Calculated properties

Ge2HfTiO6 in Amm2 was studied in PW91 (remark: doubtful), where its m_e* equals 2.19 m_0.
Within PBEsol, monoclinic La3Al3N2O6 in No. 8 (uniaxial strain ∥ [001]: -2.4%) is found to have a m_e* of 0.47 m_0.